Calculated properties

## Al₇N₈Sc [Cm, #8], interstitial Fe atom, alloy with ordered site occupancies
hybrid DFT (HSE06) results
d_min(Fe–N), q = +3: 1.92 Å
d_min(Fe–N), q = +2: 1.99 Å
d_min(Fe–N), q = +1: 2.04 Å
d_min(Fe–N), q = 0: 1.86 Å
d_min(Fe–N), q = -1: 1.89 Å